First-principles data

## (110) In2SnTe surface (space group I-42d)
r2SCAN+rVV10 results
χ (semilocal DFT): 4.33 eV
E_vac − E_VBM (semilocal DFT): 4.63 eV

## LaNi2GeSb (space group P4/nmm), (100) surface, no spin
DFT-r2SCAN results
work function: 4.00 eV

## Pt3Sn2Sb4 (space group Pm), point defect F_i
DFT-r2SCAN results
V(host + one F atom) − V(host): 12.0 Å³
total magnetic moment of the cell with one extra F atom relative to the pristine cell: 0.00 μ_B

## Mn5Si (space group C2/m), (010) surface
DFT-r2SCAN results
work function: 4.31 eV